First-principles data

RPBE run on Ni4PtSi3 in No. 146, using the Ni4GeSi3 cell parameters finished: density of states within about 0.2 eV of the Fermi level = 0.487 states/eV per atom
DFT-PBE run on Ge2HfSi2Zr in No. 5 finished: density of states within about 0.2 eV of the Fermi level = 0.328 states/eV per atom
DFT-PBE run on MgPb2Se2Te in No. 164, uniaxial strain ε = +2.4% along [0001] finished: mean electron mass = 0.22 electron masses
DFT-PBE run on Mn2OS in No. 187, P = 10 GPa finished: density of states within about 0.2 eV of the Fermi level = 0.618 states/eV per atom, mean Fermi velocity = 2.707 10⁵ m/s, spin polarisation near the Fermi level = -58.24 %, largest spin moment on one atom = 2.185 μB
DFT-PBE run on AlGa2InP4 in No. 8, (010)-plane biaxial strain: +2%, cell clamped out of plane finished: energy relative to the unstrained cell = 9.229 meV/atom, mean in-plane stress, positive in tension = 3.300 GPa
GFN1-xTB (tight binding) run on SSeZr, freestanding sheet, +0.5% equibiaxial in-plane strain finished: theoretical smallest direct gap = 0.785 eV
WC run on Al4AsP2Sb in No. 25, under biaxial strain of -3% in the (010) plane (remark: doubtful: the gap is so narrow that the bands may be crossed or inverted) finished: theoretical smallest direct gap = 0.078 eV
DFT-PBEsol run on AlSb4Sc2Y in No. 47, P = 5 GPa finished: lattice constant a = 4.009 Å, lattice constant b = 5.796 Å, lattice constant c = 8.184 Å, density = 6.050 g/cm³, mean distance to the nearest neighbour = 2.821 Å, mean distance from the Sb site to its 6 nearest neighbours = 2.877 Å